{"formula": "trigonal Ni6 O11 V2", "sg": "P3̄, #147", "xc": "r²SCAN+U", "cell volume per atom [Å³ per atom]": 11.8}